Calculated properties

When the reaction AlH(Me-amd)* → AlH* + Me-amd* on Al/Cu-terminated η2-CuAl(001) (axes b < c < a) (Me-amd: N,N'-dimethylacetamidinate) is calculated with harmonic transition-state theory on rev-vdW-DF2 (remark: this method missed its lab check on barriers), the log10(kf/s⁻¹) at 200 °C is 5.0, the log10(kf/s⁻¹) at 300 °C is 6.5, the log10(kf/s⁻¹) at 400 °C is 7.6 and the log10 of the reverse reaction rate per site in s⁻¹ at unit coverages and 300 °C is 6.6.
We ran r2SCAN on HSE06 geometries on La on Hf's site next to Y on Hf's site in monoclinic HfO2 (P21/c) (charge -1, spin 1/2, about C1 symmetry, nucleus: O with 1 O at 2.13 Å, 3 Hf at 2.20 to 2.21 Å and 1 Y at 2.46 Å, 2.13 Å from the atom with the most spin) (remark: this charge is never the stable one) and found that its ¹⁷O quadrupole coupling constant is -5.51 MHz and its Voronoi spin population of the atom is 0.370 electrons.
When one impact of a neutral 25 eV Ar atom on bare (111) face of Al (normal incidence, aimed 0.1 Å from the topmost Al atom, impact parameters 0.10 Å to top-layer Al and 1.54 Å to Al lying 2.5 Å below the top, slab temperature 0 K, at maximum force on the projectile) is calculated with RPBE on r2SCAN geometries (remark: not checked against measurements; one trajectory, not a mean), the E_pot − E_pot(slab at rest, projectile at ∞) is 11.99 eV.
When CH3CH2I adsorbed on Rh(111) precovered with hexafluoroacetylacetonate at 1.3 per nm² (1.57 nm² cell, hfac: hexafluoroacetylacetonate) is calculated with rev-vdW-DF2, the net charge of the adsorbed species by Bader analysis is 0.38 e, the ΔΦ (after minus before adsorption) is -0.62 eV and the ω_max of the adsorbate (harmonic) is 3038 1/cm.
When an O atom (bonded to 1 In, 1 Ga and 1 Zn; 3.19 Å from the defect) at an O vacancy holding two H (charge +2; as one H on metal and a hydroxyl; the missing O was bonded to 1 In, 1 Ga and 1 Zn; nearest metals Ga at 1.7 Å, In at 2.3 Å, Zn at 2.4 Å, In at 3.3 Å and Zn at 3.4 Å) in a-InGaZnO (In:Ga:Zn = 2:1:2) is calculated with r2SCAN (remark: not checked against measurements; a learned potential made the glass; without the cell's charged background, about 0.2 eV higher per unit of positive charge; with the core hole its sign may differ), the initial-state O 1s binding energy relative to the average for oxygen in the defect-free film is 0.00 eV and the initial-state O 1s core-level shift (CLS) from the same atom's binding energy in the pristine structure is 0.14 eV.
We ran harmonic transition-state theory on optB88-vdW//rev-vdW-DF2 on the reaction Hf(cyclo[CCHCHCHCH])(NH)* → Hf(cyclo[CCHCHCHCH])* + NH* on Hf/N-terminated HfN(100) (remark: the same calculation in rev-vdW-DF2 missed its lab check on barriers) and found that its log10(kf/s⁻¹) at 200 °C is -12.4, its log10(kf/s⁻¹) at 300 °C is -8.1, its log10(kf/s⁻¹) at 400 °C is -5.1 and its log10 of the reverse reaction rate per site in s⁻¹ at unit coverages and 300 °C is 9.1.
We ran PBEsol on r2SCAN geometries on interstitial Ru in amorphous GeO2 (charge state 0, averaged over the lowest-energy site in each cell) (remark: not checked against measurements; a learned potential made the glass) and found that its insertion energy relative to bulk Ru is 2.97 eV and its solution energy relative to a free Ru atom is -4.80 eV.
We ran RPBE at r2SCAN's lattice on the boron–nitrogen complex (B(Si)–N(C)) in zincblende silicon carbide (3C, q = 0, C_3v) and found that its average distance between the defect B atom and 3 neighboring C atoms is 1.664 Å and its average distance between the defect N atom and 3 neighboring Si atoms is 1.823 Å.
We ran optB86b-vdW on r2SCAN geometries on lithium incorporated on the aluminum sublattice (Li(Al)) in hexagonal AlTa2C (P6_3/mmc) (remark: not checked against measurements) and found that its Li impurity formation energy, referenced to bulk Li and bulk Al is 1.18 eV.
When Be dopant on the Si lattice site at the Shockley partial with 90° between its line and Burgers vector in cubic silicon (Fd-3m) (Burgers vector 1/6⟨112⟩, line along ⟨110⟩, glide plane (111), core structure: glide set, with the single-period reconstruction, one defect per 15.4 Å of line) is calculated with r2SCAN (remark: this method missed its lab check; the clean core has a lower form, which was corrected for), the defect–dislocation binding energy at EF = EV + 0.08 eV, positive for attraction is 1.10 eV and the defect–dislocation binding energy at EF = EV + 0.59 eV, positive for attraction is 0.46 eV.
When the reaction Ir(EtCp)(cod)* → Ir(EtCp)* + cod* on Ir(211) precovered with 7.7 NH per nm² (1.82 nm² cell, cod: 1,5-cyclooctadiene) is calculated with rev-vdW-DF2 (remark: this method missed its lab check on clean surfaces' barriers; an adsorbed state may be short-lived; the path may rise further; only an estimate, as no saddle converged), the activation barrier relative to the adsorbed reactant is 2.38 eV.
When an O atom (neighbours Ga at 1.85 Å (which has 4 O), Ga at 1.88 Å (4 O), Ga at 1.97 Å (4 O); 2.48 Å from the defect) at an O vacancy (charge +2; the missing O was bonded to 4 Ga; nearest metals Ga at 2.1 Å, Ga at 2.3 Å, Ga at 2.4 Å, Ga at 2.7 Å and Ga at 3.1 Å) in amorphous In-Ga oxide (In:Ga = 1:5) (1 eV broadening, energy scale calibrated to ZnO's measured peak) is calculated with r2SCAN with half a core hole (remark: such values missed their lab check; a learned potential made the glass; includes a lasting rearrangement of the glass), the oxygen K-edge XAS onset (0.25 Mb cross-section threshold) is 532.75 eV, the E_centroid (O K-edge XAS, 528–548 eV) is 539.19 eV, the O K-edge XANES peak energy (peak 1 of 2) is 537.0 eV and the energy position of oxygen K-edge XANES peak 2 of 2 is 545.7 eV.
We ran DLPNO-CCSD(T)/CBS//B3LYP-D4 plus ωB97M-V/SMD solvation on the cleavage of the Si-H bond in SiH2(OH)-H by aqueous F⁻ (explicit solvation by 3 further H2O, 1 mol dm⁻³ etchant, by an associative mechanism) (remark: this method missed its lab check; no saddle was found, so a constrained structure stands in for it; in ωB97M-V/SMD it lies below a neighboring minimum, so is no barrier from that side) and found that its free energy of the second transition state (Si–H bond breaking) relative to the isolated reactants at 25 °C is 87.0 kJ/mol.
When an As dangling bond backed by one each of As, Ga and In, with a SH group added, near the interface of Al2O3 on As-terminated In0.5Ga0.5As(001) (within In0.5Ga0.5As at 1.3 Å from interface 2, formed by Al2O3 and the lower In0.5Ga0.5As(001) surface terminated by arsenic) is calculated with HISS (remark: one site in one model; the site was built around H, so may be tight; a lower structure may be missing; the passivant also bonds to other atoms; a nearby site is lower; a lower state of another sort isn't counted; not checked against measurements), the passivation reaction energy (negative if exothermic) exchanging atoms with orthorhombic S8 and H2 molecules (Fermi level at mid-gap of In0.5Ga0.5As) is -0.38 eV and the passivation energy ΔE_pass with H2S as precursor and 1/2 H2 as by-product (negative = exothermic), EF at midgap of In0.5Ga0.5As is 0.12 eV.
We ran rev-vdW-DF2 on r2SCAN+rVV10 geometries on the reaction S-S + HBr → S-Br + H-S of one molecule with one S-S bond in amorphous GeS2 (lowest found in a search over such bonds) (remark: barely checked against measurements; a learned potential made the glass; probably about 0.2 eV too low, to judge by coupled cluster on molecules) and found that its TS energy (relative to the isolated molecule and bare glass) is 0.46 eV.
When the cleavage of the Si–Si bond in the Si cluster model SiF3-SiH2SiH3 by aqueous OH⁻ (explicit solvation by 3 further H2O, 1 mol dm⁻³ etchant, by an associative mechanism) is calculated with ωB97M-V/SMD//B3LYP-D4 (remark: this method missed its lab check; no saddle was found, so a constrained structure stands in for it), the relative Gibbs energy of TS1 (Si-O formation, 25 °C, separated reactants taken as zero) is 42.5 kJ/mol.